Boltzmann equation in r2SCAN gives Ag2ZnIn2S5 (C2221) (temperature: 300) a directionally averaged lattice thermal conductivity κ_L at 300 K from the r2SCAN phonon BTE of 1.02 W/(m·K), a κ_lat along the lowest-conductivity axis (T = 300 K, BTE, r²SCAN) of 0.93 W/(m·K), an anisotropy factor κ_lat(max)/κ_lat(min) at T = 300 K from the BTE with the r2SCAN meta-GGA of 1.19, an average relative linewidth ⟨Γ/ω⟩ at 300 K from the r2SCAN phonon Boltzmann equation of 2.65 % and a r2SCAN BTE coherent share of κ_lat at 300 K of 15.07 %.